Compound	Space group	System	Theory	Result	experimental value
In2AlSb3	P3m1	-	DFT-PBE	lowest ω_opt(Γ) (< 0 if imaginary) 23.40 cm^-1	-
cubic BaZrO3	Pm-3m	at 12 GPa	PET-OMat-S (machine-learned potential)	lowest ω_opt(Γ) (< 0 if imaginary) 131.7 cm^-1	-
CdI2	-	freestanding sheet	DFT-PBEsol	lowest ω_opt(Γ) (< 0 if imaginary) 51.65 cm^-1	-
LiPbP	P4_2/mmc	-	DFT-r2SCAN	lowest ω_opt(Γ) (< 0 if imaginary) -126.5 cm^-1	-
InGa2As2Sb	Imm2	biaxial ε_∥ = -2%, (001) plane	DFT-PBEsol	lowest ω_opt(Γ) (< 0 if imaginary) 39.33 cm^-1	-
high tridymite (SiO2)	-	uniaxial ε_[0001] = +1.6%, ε_⊥ = 0	Vashishta (force field)	lowest ω_opt(Γ) (< 0 if imaginary) -145.8 cm^-1	-
PbSrTi2O6	Amm2	-	SevenNet-l3i5 (machine-learned potential)	lowest ω_opt(Γ) (< 0 if imaginary) 34.62 cm^-1	-
L12 PtNi3	-	in the PtCu3 lattice	DFT-PBE	lowest ω_opt(Γ) (< 0 if imaginary) 132.2 cm^-1	-
CuSbCl4	C2/m	-	PET-OMAD-S+D3(BJ) (machine-learned potential)	lowest ω_opt(Γ) (< 0 if imaginary) -75.68 cm^-1	-
NaLiCu2Se2	Immm	-	MACE-MPA-0 (machine-learned potential)	lowest ω_opt(Γ) (< 0 if imaginary) -35.52 cm^-1	-
RbCdF3	Pm-3m	biaxial ε_∥ = -1.5%, (110) plane	DFT-PBE	lowest ω_opt(Γ) (< 0 if imaginary) 51.37 cm^-1; mean electronic dielectric constant ε_∞ 2.394; long-wavelength refractive index n_∞ averaged over polarisation directions 1.547	-
Ag2YPS4	C2/m	-	PET-OMAD-S (machine-learned potential)	lowest ω_opt(Γ) (< 0 if imaginary) -228.7 cm^-1	-
InGaS2	P-6m2	-	PBE+D3(BJ)	lowest ω_opt(Γ) (< 0 if imaginary) 24.93 cm^-1	-
PbTiCl6	R3	-	PET-OMat-S+D3(BJ) (machine-learned potential)	lowest ω_opt(Γ) (< 0 if imaginary) 37.85 cm^-1	-
TiSi	Cmmm	+1.5% biaxial strain in the (001) plane	DFT-PBEsol	lowest ω_opt(Γ) (< 0 if imaginary) 144.2 cm^-1	-
anatase-type SnO2	I41/amd	-1% uniaxial strain along [110]	DFT-PBEsol	lowest ω_opt(Γ) (< 0 if imaginary) 144.7 cm^-1; mean electronic dielectric constant ε_∞ 4.175; long-wavelength refractive index n_∞ averaged over polarisation directions 2.043	unstrained SnO2 (rutile, P42/mnm): electronic permittivity 3.92 (low temperature), refractive index 2 (approximate)
TaIrCo2	P4/mmm	-	DFT-PBEsol	lowest ω_opt(Γ) (< 0 if imaginary) 127.0 cm^-1	-
ordered GaP0.5As0.5	P3m1	-	GFN1-xTB (tight binding)	lowest ω_opt(Γ) (< 0 if imaginary) 59.23 cm^-1	-
AlS	-	freestanding sheet, in the GaS lattice	DFT-PBEsol	lowest ω_opt(Γ) (< 0 if imaginary) 80.99 cm^-1	-
ordered Ti0.8Zr0.2N	R-3m	-	PET-OMat-S (machine-learned potential)	lowest ω_opt(Γ) (< 0 if imaginary) 116.1 cm^-1	-
Zn5SSe3Te	Imm2	biaxial ε_∥ = -0.8%, (001) plane	DFT-PBE	lowest ω_opt(Γ) (< 0 if imaginary) 45.86 cm^-1	-
θ-CuGa2	P4/mmm	biaxial ε_∥ = -1.5%, (001) plane	DFT-r2SCAN	lowest ω_opt(Γ) (< 0 if imaginary) 76.76 cm^-1	-
BaTiO3	Amm2	uniaxial strain ε = -1.5% along [010]	DFT-PBEsol	lowest ω_opt(Γ) (< 0 if imaginary) -138.8 cm^-1; mean electronic dielectric constant ε_∞ 6.170; long-wavelength refractive index n_∞ averaged over polarisation directions 2.484	unstrained BaTiO3 (P4mm): electronic permittivity 5.8 (from n squared); unstrained BaTiO3 (orthorhombic, Amm2): refractive index 2.395 (at 589 nm, least principal value)
BaAl2TiO6	R32	-	DFT-PBE	lowest ω_opt(Γ) (< 0 if imaginary) -312.3 cm^-1	-